Calculations on FeNaO$_8$Ti$_3$ (space group Cm) with r2SCAN+U yield an enthalpy of formation of -2.86 eV atom⁻¹.